DFT results

orthorhombic Be3ZnMgSe3S2 (Cmc2_1), carriers: holes
functional: HSE06 hybrid DFT
remark: or more
maximum effective mass of holes over all directions with the HSE06 hybrid functional: 50 mₑ

monoclinic MgPH (P2_1/m)
functional: HSE06 hybrid DFT
remark: or more
maximum effective mass of holes over all directions with the HSE06 hybrid functional: 50 mₑ

orthorhombic In3PS3 (Pmn2_1)
functional: HSE06 hybrid DFT
remark: or more
maximum effective mass of holes over all directions with the HSE06 hybrid functional: 50 mₑ